Computed values

crystal; system; method; smallest eigenvalue of the on-site force-constant matrix of H [eV/Å²]; on-site IFC of H (intermediate axis) [eV/Å²]; maximum principal value of the onsite force-constant tensor Φ_ii of the hydrogen atom [eV/Å²]
alpha-Al2O3; oxygen-site hydrogen (HO), -2 charge state, spin 1/2, H relaxed to an interstitial-like position next to its vacated site; HSE06; 3.8; 7.7; 10.9